Computed values

According to r²SCAN, a Zn atom (bonded to 5 O; 3.04 Å from the defect) at interstitial H (charge +1; as a hydroxyl; nearest metals Ga at 2.4 Å, Zn at 2.5 Å, In at 2.9 Å, Zn at 2.9 Å and Zn at 3.0 Å) in low-density a-InGaZnO4 (ρ = 5.24 g/cm³) (remark: not checked against measurements; a learned potential made the glass; includes a lasting rearrangement of the glass; without the cell's charged background, about 0.2 eV higher per unit of positive charge; with the core hole its sign may differ) has an initial-state Zn 1s binding-energy shift (relative to its element's mean in the defect-free film) of 0.23 eV and an initial-state Zn 1s binding-energy shift (relative to the same atom without the defect) of 0.02 eV.